At the r2SCAN meta-GGA level, orthorhombic TiNb4 (space group Fmmm, #69) shows an E_f of 0.0 eV per atom.
According to r2SCAN meta-GGA, Zr2Zn3Al3 (space group Pmmm) has an E_f of -0.5 eV per atom.
At the r2SCAN+rVV10 level, C20H19F (space group P-1) shows an E_f of -0.1 eV per atom.
According to r2SCAN+rVV10, hexagonal WS2 (tungsten disulfide) (space group P-6m2, #187) has an E_f of -0.9 eV per atom. In the lab, WS2 (P63/mmc) shows a formation enthalpy of -0.89619 eV/atom (298 K).
According to r2SCAN meta-GGA, orthorhombic CaYRu2In4 (space group Amm2, #38) has an E_f of -0.3 eV per atom.
At the r2SCAN+rVV10 level, monoclinic C10H12N8S2Zn (space group C2/c, #15) shows an E_f of 0.0 eV per atom.
At the r2SCAN+rVV10 level, tetragonal RbGeBr2Cl (space group P4/mmm, #123) shows an E_f of -1.3 eV per atom.
According to r2SCAN meta-GGA, Y4AgGa3 (space group P4/mmm) has an E_f of -0.6 eV per atom.
At the r2SCAN+U+rVV10 level, monoclinic MgV8O20 (space group Pm, #6) shows an E_f of -2.3 eV per atom.
According to r2SCAN meta-GGA, tetragonal BiAlO3 (space group I4/mcm, #140) has an E_f of -2.2 eV per atom.
At the r2SCAN+rVV10 level, CaSn3Cl8 (space group R-3m) shows an E_f of -1.5 eV per atom.
At the r2SCAN+rVV10 level, triclinic Li2PbCeCl8 (space group P-1, #2) shows an E_f of -2.0 eV per atom.
According to r2SCAN meta-GGA, tetragonal BaPbO3 (space group I4/mcm) has an E_f of -1.9 eV per atom.
According to r2SCAN+rVV10, AgBiSe2 (space group I41/amd) has an E_f of -0.3 eV per atom. When AgBiSe2 (P-3m1) is measured, the formation enthalpy is -94.1 kJ/mol (298 K, EMF).
According to r2SCAN meta-GGA, tetragonal Sc2Rh (space group I4/mcm, #140) has an E_f of -0.7 eV per atom.
According to r2SCAN+rVV10, monoclinic Ba2Sn3Bi2 (space group C2/m, #12) has an E_f of -0.6 eV per atom.